First-principles data

With WC, we obtain for RuRh2In3 in I4/mmm (+1.5% biaxial strain in the (001) plane) a density of states within about 0.4 eV of the Fermi level of 0.370 states/eV per atom. With r²SCAN+SOC, we obtain for orthorhombic La2BiTe in No. 67 ((001) plane strained biaxially by +0.75%) a density of states within about 0.4 eV of the Fermi level of 0.526 states/eV per atom. Calculations on orthorhombic ordered Sn0.5Ge0.5 in No. 51 with mBEEF yield a density of states within about 0.4 eV of the Fermi level of 0.093 states/eV per atom. Calculations on Sc8Mn3SnN2 in Amm2 with r2SCAN yield a density of states within about 0.4 eV of the Fermi level of 0.816 states/eV per atom, a spin polarisation near the Fermi level of -11.58 % and a largest spin moment on one atom of 4.216 μB. With PBEsol, we obtain for rhombohedral WCo3 in No. 166 (fixed NbCo3 cell) a density of states within about 0.4 eV of the Fermi level of 0.872 states/eV per atom, a spin polarisation near the Fermi level of -6.99 % and a largest spin moment on one atom of 0.357 μB. Calculations on trigonal Pt4Cu5Al3 in No. 156 (fixed Ag4Cu5Al3 cell) with r2SCAN yield a density of states within about 0.4 eV of the Fermi level of 0.330 states/eV per atom. With optPBE-vdW, we obtain for orthorhombic Mg4La4BiAs3O2 in No. 38 a density of states within about 0.4 eV of the Fermi level of 0.487 states/eV per atom. Calculations on hexagonal Ti3NbSe8 in No. 187 with MS-PBEl yield a density of states within about 0.4 eV of the Fermi level of 0.542 states/eV per atom. With PBEsol, we obtain for orthorhombic Ni2Ru2Al5Si3 in No. 42 a density of states within about 0.4 eV of the Fermi level of 0.431 states/eV per atom. Calculations on monoclinic Na2PdNiO4 in No. 10 (all spins aligned parallel) with LDA yield a density of states within about 0.4 eV of the Fermi level of 0.391 states/eV per atom, a spin polarisation near the Fermi level of 28.05 % and a largest spin moment on one atom of 1.346 μB. Calculations on rhombohedral Au8In3Sn in No. 160 with HSE03 yield a density of states within about 0.4 eV of the Fermi level of 0.341 states/eV per atom. Calculations on V2Sn3S6Se4 in P3m1 (+2% uniaxial strain along [11-20]) with rev-vdW-DF2 (remark: doubtful: the cells may differ in a second way, such as a distortion that only some of them made, so their differences needn't come from the stated change) yield a density of states within about 0.4 eV of the Fermi level of 0.416 states/eV per atom. With LDA, we obtain for hexagonal Mn2Mo in No. 194 (remark: doubtful: the average over energy may be far from the value at the Fermi level itself, and can even change the other way) a density of states within about 0.4 eV of the Fermi level of 1.249 states/eV per atom. Calculations on rhombohedral EuHg in No. 166 with PBEsol+SOC yield a density of states within about 0.4 eV of the Fermi level of 3.011 states/eV per atom, a largest spin moment on one atom of 6.594 μB, a largest orbital moment on one atom, in size of 0.340 μB and an energy relative to the CsCl type structure of 216.4 meV/atom. With WC, we obtain for tetragonal Mg2HfZrRh2Ga2 in No. 115 (P-4m2 chemical order, 33% hetero-pairs) a density of states within about 0.4 eV of the Fermi level of 0.425 states/eV per atom. With r2SCAN, we obtain for trigonal Ni9AuSn2 in No. 164 a density of states within about 0.4 eV of the Fermi level of 1.099 states/eV per atom. Calculations on trigonal Ni4Cu5In3 in No. 156 with HSE03 yield a density of states within about 0.4 eV of the Fermi level of 0.348 states/eV per atom. Calculations on orthorhombic ZrNbZn6 in No. 65 (ordered P4/mmm structure) with HSE06 yield a density of states within about 0.4 eV of the Fermi level of 0.403 states/eV per atom. With HISS+SOC, we obtain for monoclinic Nb8CuNi3 in No. 12 a density of states within about 0.4 eV of the Fermi level of 0.561 states/eV per atom. With PBEsol, we obtain for orthorhombic Ti3Ni4Ge4 in No. 71 (remark: doubtful: the average over energy may be far from the value at the Fermi level itself, and can even change the other way) a density of states within about 0.4 eV of the Fermi level of 0.605 states/eV per atom. With PBEsol, we obtain for MgMnRu4Ga2 in Immm a density of states within about 0.4 eV of the Fermi level of 0.847 states/eV per atom, a spin polarisation near the Fermi level of 12.58 %, a largest spin moment on one atom of 2.513 μB and an energy relative to the P4/mmm order with 100% unlike pairs of 0.613 meV/atom. With MS2, we obtain for Ti7Mo6 in R-3m a density of states within about 0.4 eV of the Fermi level of 1.068 states/eV per atom. Calculations on Ti2Ta3Si4 in P21/c (on the lattice of Hf2Ta3Si4) with LDA yield a density of states within about 0.4 eV of the Fermi level of 0.480 states/eV per atom. With r2SCAN, we obtain for tetragonal FeCo2Ni9 in No. 123 (under 2 GPa) a density of states within about 0.4 eV of the Fermi level of 0.949 states/eV per atom, a spin polarisation near the Fermi level of -70.90 %, a largest spin moment on one atom of 3.179 μB and an orbital moment of the most magnetic element of 0.052 μB. Calculations on trigonal ordered VSe0.25Te1.75 in No. 156 (fixed Mo4SeTe7 cell) with rSCAN yield a density of states within about 0.4 eV of the Fermi level of 0.297 states/eV per atom, a spin polarisation near the Fermi level of 14.89 % and a largest spin moment on one atom of 1.202 μB. Calculations on Te3As4 in R-3m (-1.5% uniaxial strain along [0001]) with r²SCAN+D3(BJ) (remark: doubtful: the k-mesh, or the interpolation on it, may be too coarse) yield a density of states within about 0.4 eV of the Fermi level of 0.186 states/eV per atom. Calculations on Ti3GeN2 in P63/mmc (-2.25% biaxial strain in the (11-20) plane) with LDA yield a density of states within about 0.4 eV of the Fermi level of 0.459 states/eV per atom. Calculations on orthorhombic IrTl2BiO8 in No. 65 with r2SCAN yield a density of states within about 0.4 eV of the Fermi level of 0.138 states/eV per atom, a spin polarisation near the Fermi level of 31.84 % and a largest spin moment on one atom of 1.097 μB. With PBEsol, we obtain for orthorhombic Pt2NiCu9 in No. 65 ((001) plane strained biaxially by +1.5%) a density of states within about 0.4 eV of the Fermi level of 0.591 states/eV per atom, an energy relative to the unstrained cell of 1.904 meV/atom and a mean in-plane stress, positive in tension of 1.695 GPa. Calculations on monoclinic N2Te3O2 in No. 15 with r²SCAN+D3(BJ) (remark: doubtful) yield a density of states within about 0.4 eV of the Fermi level of 0.155 states/eV per atom. Calculations on tetragonal Fe8GaN4 in No. 87 with r2SCAN yield a density of states within about 0.4 eV of the Fermi level of 0.700 states/eV per atom, a spin polarisation near the Fermi level of -37.35 % and a largest spin moment on one atom of 2.225 μB. With r2SCAN, we obtain for orthorhombic TaMn2B in No. 63 a density of states within about 0.4 eV of the Fermi level of 0.699 states/eV per atom, a shear modulus (Hill average) of 191.3 GPa, a Young's modulus (Hill average) of 472.8 GPa, a Poisson's ratio (Hill average) of 0.235, a longitudinal speed of sound in a polycrystal of 6.925 km/s and a transverse speed of sound in a polycrystal of 4.074 km/s.